First-principles data

a single Co adatom on Ru(0001) under 3% of biaxial compression was studied in r2SCAN+rVV10, where its nearest-neighbor Ru distance at the lowest-energy site equals 2.44 Å, its vertical distance above the outermost atom of the clean surface, at the minimum-energy site equals 1.90 Å, its q_Bader at the most stable adsorption site equals 0.26 e, its adatom local spin magnetic moment, magnitude, by Hirshfeld analysis at the energetically most favorable site equals 2.13 Bohr magnetons and its E(hcp) − E(fcc) equals -0.086 eV.